Simulation summary

Formula  System  Functional  Remark  Result
adsorbate-free MgO(100)  ordered monolayer of the sulfonic acid C10H5F17O3S (R-SO3H → RSO3* + H*, R = 1H,1H,2H,2H-perfluorodecyl, H* on a surface anion)  rev-vdW-DF2  not checked against measurements; a small difference, which magnifies errors  reaction energy per added molecule (on going from 2.84 to 3.25 per nm², negative if favourable) -2.6 eV; reaction energy per added molecule (on going from 3.25 to 3.79 per nm², negative if favourable) -3.2 eV
pristine (110) surface of rutile SnO₂  ordered monolayer of the carboxylic acid C12H22O2 (R-COOH → RCOO* + H*, R = undec-10-enyl, H* on a surface anion)  rev-vdW-DF2  not checked against measurements; sensitive to the slab's thickness; a small difference, which magnifies errors; at one density or more, not every molecule is bonded to the surface; at one density or more, protons moved, so the layer isn't quite the equation's product  reaction energy per added molecule (on going from 3.11 to 4.66 per nm², negative if favourable) -1.6 eV
bare Pt(111)  ordered monolayer of the alcohol C8H18O (R-OH → RO* + ½ H2, R = octyl)  r²SCAN+rVV10 on rev-vdW-DF2 geometries  not checked against measurements; a small difference, which magnifies errors  reaction energy per added molecule (on going from 3.75 to 4.28 per nm², negative if favourable) 0.5 eV; reaction energy per added molecule (on going from 4.28 to 5.00 per nm², negative if favourable) -0.7 eV
pristine (110) surface of rutile TiO₂  ordered monolayer of the thiol C11H25NS (R-SH → RS* + H*, R = 11-aminoundecyl, H* on a surface anion)  r²SCAN+rVV10 on rev-vdW-DF2 geometries  not checked against measurements; sensitive to the slab's thickness; a small difference, which magnifies errors; at one density or more, protons moved, so the layer isn't quite the equation's product  reaction energy per added molecule (on going from 2.61 to 3.49 per nm², negative if favourable) -1.8 eV
adsorbate-free monoclinic HfO₂(001) surface  ordered monolayer of the thiol C7H8S (R-SH → RS* + H*, R = benzyl, H* on a surface anion)  optB88-vdW on rev-vdW-DF2 geometries  not checked against measurements; the surface may rebuild to a lower form; a small difference, which magnifies errors; at one density or more, includes a rearrangement of the surface  reaction energy per added molecule (on going from 2.53 to 3.79 per nm², negative if favourable) -1.7 eV
adsorbate-free monoclinic ZrO₂(1̄11) surface  ordered monolayer of the alcohol C10H5F17O (R-OH → RO* + H*, R = 1H,1H,2H,2H-perfluorodecyl, H* on a surface anion)  rev-vdW-DF2  not checked against measurements; a small difference, which magnifies errors; at one density or more, protons moved, so the layer isn't quite the equation's product  reaction energy per added molecule (on going from 2.25 to 3.38 per nm², negative if favourable) -1.5 eV
bare Rh(111)  ordered monolayer of the amine C12H27N (R-NH2 → RNH2*, R = dodecyl)  rev-vdW-DF2  not checked against measurements; a small difference, which magnifies errors  reaction energy per added molecule (on going from 4.02 to 4.60 per nm², negative if favourable) -1.0 eV; reaction energy per added molecule (on going from 4.60 to 5.36 per nm², negative if favourable) -1.4 eV
adsorbate-free ZrN(100)  ordered monolayer of the carboxylic acid C19H38O2 (R-COOH → RCOO* + ½ H2, R = octadecyl)  r²SCAN+rVV10 on rev-vdW-DF2 geometries  not checked against measurements; a small difference, which magnifies errors  reaction energy per added molecule (on going from 3.18 to 3.82 per nm², negative if favourable) -5.0 eV; reaction energy per added molecule (on going from 3.82 to 4.77 per nm², negative if favourable) -4.3 eV
bare Ag(111)  ordered monolayer of the phosphonic acid C12H27O3P (R-PO(OH)2 → RPO3H* + ½ H2, R = dodecyl)  rev-vdW-DF2  not checked against measurements; a small difference, which magnifies errors  reaction energy per added molecule (on going from 3.47 to 3.97 per nm², negative if favourable) -2.5 eV; reaction energy per added molecule (on going from 3.97 to 4.63 per nm², negative if favourable) -1.4 eV
(111) face of bare iridium  ordered monolayer of the thiol C7H8S (R-SH → RS* + ½ H2, R = benzyl)  optB88-vdW on rev-vdW-DF2 geometries  not checked against measurements; a thicker slab probably binds a little more strongly; a small difference, which magnifies errors  reaction energy per added molecule (on going from 3.93 to 4.49 per nm², negative if favourable) -1.2 eV; reaction energy per added molecule (on going from 4.49 to 5.24 per nm², negative if favourable) -1.7 eV
pristine tetragonal W₂N (001), isostructural with β-Mo₂N  ordered monolayer of the carboxylic acid C9H18O2 (R-COOH → RCOO* + ½ H2, R = octyl)  rev-vdW-DF2  not checked against measurements; the uncoated surface has a lower, rebuilt form; a small difference, which magnifies errors  reaction energy per added molecule (on going from 3.64 to 5.46 per nm², negative if favourable) -3.7 eV
(110) face of bare molybdenum  ordered monolayer of the phosphonic acid C11H25O3P (R-PO(OH)2 → RPO3H* + ½ H2, R = undecyl)  rev-vdW-DF2  not checked against measurements; a small difference, which magnifies errors  reaction energy per added molecule (on going from 3.58 to 4.09 per nm², negative if favourable) -4.1 eV
bare wurtzite ZnO(10-10)  ordered monolayer of the phosphonic acid C11H25O4P (R-PO(OH)2 → RPO3H* + H*, R = 11-hydroxyundecyl, H* on a surface anion)  r²SCAN+rVV10 on rev-vdW-DF2 geometries  not checked against measurements; a small difference, which magnifies errors; at one density or more, protons moved, so the layer isn't quite the equation's product  reaction energy per added molecule (on going from 2.39 to 2.98 per nm², negative if favourable) -4.1 eV